silver aluminate(010) (Pna21, #33), terminated by O over AgAl, from the bulk band edges by HSE06 → conduction band minimum below the vacuum level 4.83 eV
ullmannite-type IrSbSe(100), terminated by SbSe over 2 Ir by r2SCAN → computed surface electronic gap 0.53 eV